When Pm-3m Ca3PN(110) on Pm-3m SrTiO3(110), fit 3 is calculated with r2SCAN+rVV10, the ideal work of separation is 0.956 J/m2, the d_min (film–substrate) is 2.18 angstrom and the interface dipole Δ is -1.96 eV.
When a film of P4/nmm BaHCl (001) on P6₃/mmc BaNiO₃ (112̄0) is calculated with r2SCAN+rVV10 with HSE06 band edges, the valence-band edge of BaHCl above that of BaNiO₃ is 1.20 eV and the conduction-band edge of BaHCl above that of BaNiO₃ is 2.43 eV.
When Fm-3m Au(110) on Fm-3m Co2FeGa(110) is calculated with r2SCAN+rVV10, the ideal work of separation is 3.00 J/m2, the d_min (film–substrate) is 2.58 angstrom and the contact potential difference is 0.356 eV.
We ran r2SCAN+rVV10 on Fm-3m NbN(100) on P212121 ZnO2H2(001) and found that its d_min (film–substrate) is 2.10 angstrom and its interface dipole Δ is -0.172 eV.
When the P3̄m1 BaMg₂P₂ (0001)/C2/c CaGa₄O₇ (201̄) interface is calculated with r2SCAN+rVV10, the ideal work of separation is 1.85 J/m2, the d_min (film–substrate) is 1.96 angstrom and the interface dipole Δ is -0.0513 eV.
When tetragonal PrPd₂As₂ (praseodymium palladium arsenide) in #139 is calculated with GGA-PBEsol, the D_calc is 8.91 g/cc, the energy above the lowest-energy combination of other phases is 29 meV per atom and the electronic DOS g(E_F) is 0.30 per eV per atom.
We ran r2SCAN+rVV10 on the Im3̄m Li (100)/P4₂/nmc Nb₄O₅ (100) interface, coincidence cell 2 and found that its ideal work of separation is 2.62 J/m2, its d_min (film–substrate) is 1.84 angstrom and its contact potential difference is -1.04 eV.
When a film of I4₁/a SrAu₂O₄ (110) on P4̄m2 Ga₂AsP (100) [zincblende (110)] is calculated with r2SCAN+rVV10 with HSE06 band edges, the valence-band edge of SrAu₂O₄ above that of Ga₂AsP is -1.42 eV and the conduction-band edge of SrAu₂O₄ above that of Ga₂AsP is -0.0477 eV.
We ran r2SCAN+rVV10 on the I4/m Zr₅Te₄ (100)/Fm3̄m Cu (111) interface and found that its ideal work of separation is 1.18 J/m2, its d_min (film–substrate) is 2.48 angstrom and its contact potential difference is -1.46 eV.
When perovskite CaHfO₃ is calculated with r²SCAN, the incompressibility is 170 GPa.
We ran r2SCAN+rVV10 on the Pm3̄m NbRh₃ (110)/Fd3̄m La₂Zr₂O₇ (110) interface (remark: this method failed a lab check: work of separation) and found that its ideal work of separation is 1.63 J/m2.
We ran r2SCAN+rVV10 with HSE06 band edges on a P6₃/mmc Ho (101̄1)/F4̄3m BAs (110) Schottky contact (remark: this method failed a lab check: a barrier's change between two metals on one substrate; 4f levels left out) and found that its Schottky barrier to the conduction band is 1.31 eV and its Schottky barrier to the valence band is 0.439 eV.
When the Fm3̄m Ag (100)/C2/m Lu₂Si₂O₇ (010) interface, coincidence cell 2 is calculated with r2SCAN+rVV10, the d_min (film–substrate) is 2.43 angstrom and the interface dipole Δ is 1.25 eV.
When Pm-3m YMg(110) on Pnma CaZrO3(010) is calculated with r2SCAN+rVV10, the d_min (film–substrate) is 2.09 angstrom and the interface dipole Δ is 1.33 eV.
We ran r2SCAN+rVV10 on the P1̄ In₄Sn₃O₁₂ (001)/I4̄2d CuGaS₂ (110) interface and found that its ideal work of separation is 1.13 J/m2, its d_min (film–substrate) is 1.85 angstrom and its interface dipole Δ is -0.214 eV.
We ran r2SCAN+rVV10 on F-43m InAs(110) on Cc Cu2SiSe3(010) and found that its ideal work of separation is 0.583 J/m2, its d_min (film–substrate) is 2.37 angstrom and its interface dipole Δ is -0.385 eV.
We ran r2SCAN+rVV10 on the I4/mmm Sr₂ZnN₂ (001)/Pnma Sb₂Se₃ (100) interface and found that its ideal work of separation is 0.540 J/m2, its d_min (film–substrate) is 3.21 angstrom and its interface dipole Δ is -2.19 eV.
We ran HSE06 with r2SCAN's spin-orbit shift on monolayer WTeS stacked on monolayer Mo₀.₇₅W₀.₂₅S₂ and found that its calculated bandgap of Mo₀.₇₅W₀.₂₅S₂ is 2.06 eV and its calculated bandgap of WTeS is 1.65 eV.
When the a-Hf₂Nb₂O₉/4H-SiC insulator-semiconductor interface is calculated with r2SCAN with hybrid band edges (remark: a learned potential made the glass), the hole tunneling barrier is 2.25 eV.
When a film of Cmc2₁ Si₂N₂O (110) on Fm3̄m HfO₂ (110) is calculated with r2SCAN+rVV10 with HSE06 band edges, the valence-band edge of Si₂N₂O above that of HfO₂ is 1.10 eV and the conduction-band edge of Si₂N₂O above that of HfO₂ is 2.32 eV.
We ran r2SCAN+rVV10 with HSE06 band edges on a film of P3̄m1 Hf₂N₂S (0001) on P4₂/nmc ZrO₂ (101) and found that its valence-band edge of Hf₂N₂S above that of ZrO₂ is 2.18 eV and its conduction-band edge of Hf₂N₂S above that of ZrO₂ is -1.76 eV.
We ran r2SCAN+rVV10 on the Fm3̄m TaN (100)/P4mm BaTiO₃ (100) interface and found that its d_min (film–substrate) is 2.04 angstrom and its interface dipole Δ is -1.27 eV.
We ran dielectric-dependent PBE0 on the a-Hf₀.₇Ca₀.₃O₁.₇/4H-SiC insulator-semiconductor interface (remark: a learned potential made the glass) and found that its calculated insulator band gap is 6.32 eV.
We ran r2SCAN+rVV10 with HSE06 band edges on a film of P2₁/c La₂SiO₅ (010) on P3̄c1 Mg₄Ta₂O₉ (0001) and found that its valence-band edge of La₂SiO₅ above that of Mg₄Ta₂O₉ is 0.284 eV and its conduction-band edge of La₂SiO₅ above that of Mg₄Ta₂O₉ is 0.638 eV.